First-principles data

- Ti3Co3Ge2Si (P-6), As substituting for Ge (next to 3 Co and 6 Ti), 16.7% As: DFT-PBE electronic DOS in a window of about ±0.4 eV centered on the Fermi energy 0.768 states/eV per atom
- TiTaSi4 (C2), germanium on the silicon site (Ge_Si) (site 1 of 4), 1 of 20 replaced: DFT-PBEsol electronic DOS in a window of about ±0.4 eV centered on the Fermi energy 0.423 states/eV per atom
- Ru2Ni (P-3m1): DFT-PBE electronic DOS in a window of about ±0.4 eV centered on the Fermi energy 1.366 states/eV per atom
- TaNbCo4 (F-43m), Mn substituting for Co, 1 in 16: TPSS electronic DOS in a window of about ±0.4 eV centered on the Fermi energy 1.431 states/eV per atom, spin polarization P close to the Fermi level -9.20 %, highest spin moment of any atom 1.861 μ_B